Computed values

crystal, symmetry, case, functional, remark, result
diamond cubic Si, Fd-3m, "Pt on Si's site next to interstitial H, charge +1, Cs symmetry, local vibrational mode: the 2nd highest of 2, mainly a stretch of Si-H", PBEsol at r²SCAN's lattice, the structure may be metastable in r2SCAN; may depend on the cell's size and k-points, harmonic frequency 787 cm⁻¹
"SiO2 (amorphous, surface OH: 4.1 nm⁻²)", -, "band of the symmetric Si-C stretch of CH3 bonded to Si (mixed with the motion of the slab's own bonds; one mode per cell) at the reacting site after the step O-H* + SiMe3(NMe2) → O-SiMe2(NMe2)* + CH4, cell covering 1.5 square nanometres", r²SCAN+rVV10, "such values missed their lab check in r2SCAN+rVV10; one small patch, and a learned potential made the glass; noisy force constants; the product may have lower forms; less sure, as it couples to atoms that were held", harmonic vibrational frequency 728 cm⁻¹